We ran r2SCAN+rVV10 on Mo_3 on Cl-terminated Si(100)-(2×1), one Cl per dimer atom (lowest-energy configuration found, surface reaction allowed) (remark: this method missed its lab check; it reacts with the surface, and a lower structure may well be missing) and found that its formation energy per atom relative to the bulk metal is 1.65 eV and its E_b = (E_slab + n E_atom − E_cluster/slab)/n is 4.34 eV.
We ran r2SCAN+rVV10 on monolayer MoS2 with an adsorbed Pd_5 cluster (lowest-energy structure found, unreacted with the surface) (remark: this method missed its lab check; this method wrongly makes the bulk metal magnetic) and found that its formation energy per atom relative to the bulk metal is 1.53 eV.
We ran PBEsol on Ir_6 on low-temperature (α) cristobalite SiO2(101), 4.9 F·nm⁻² (lowest-energy structure found, unreacted with the surface) (remark: the same calculation in r2SCAN+rVV10 missed its lab check; rests on an intact structure that is metastable against reacting with the surface) and found that its formation energy per atom relative to the bulk metal is 3.59 eV, its E_b = (E_slab + n E_atom − E_cluster/slab)/n is 4.79 eV and its energy required to break up into separate 4- and 2-atom clusters on the surface is 5.36 eV.
When cobalt cluster (n = 4) on a bare monoclinic-phase HfO2(-111) substrate (lowest-energy structure found, unreacted with the surface) is calculated with r2SCAN+rVV10 (remark: this method missed its lab check; the reference is hcp Co, though this method puts fcc lower), the formation energy per atom relative to the bulk metal is 1.83 eV.